First-principles data

Compound, Symmetry, Method, g(E_F) [per eV per atom]
monoclinic KEu2F8, "C2/m, no. 12", r2SCAN meta-GGA, 0.82
Ta3V8W, P3m1, r2SCAN meta-GGA, 0.53
cubic La4PtIn, "F-43m, no. 216", r2SCAN meta-GGA, 0.96
monoclinic Pt2RhTe6, "C2/m, no. 12", r2SCAN+rVV10, 0.35